First-principles data

| Formula | System | Theory | Remark | ΔBE(Mg 2p3/2) vs. the substrate peak [eV] | Mg 2p3/2 CLS in the initial-state approximation, relative to the substrate peak [eV] | Mg 2p3/2 XPS shift due to final-state effects, measured from the substrate's own peak [eV] |
|---|---|---|---|---|---|---|
| clean (100)-oriented MgO surface | surface Mg atom (bonded to 3 O, and to C of the adsorbate; 0.5 Å above the adsorbate-free surface's top heavy atom) beside the adsorbed product of the step AlMe3 → AlMe2* + Me*, areal coverage of 0.71 per square nanometer | r2SCAN ΔSCF on r2SCAN+rVV10 geometries | its lab check passed, but had no case like this; the product may have lower forms | -0.14 | -0.31 | 0.17 |